Formula  Symmetry  Functional  Volume [Å³ per atom]
Li₂PtTe  F-43m  r²SCAN+rVV10  16